Crystal	Symmetry	System	Functional	Electron affinity [eV]
(010)-oriented K3Zr(SO4)F5·H2O surface	P21/c, monoclinic	terminated by O (out of SO2) over H, O, SO (out of SO2), H, O, O, 2 K, F, K, ZrF2, F, F, F, F, ZrF2, K, F, 2 K, O, O, H and SO2, from the bulk band edges	r2SCAN meta-GGA	1.65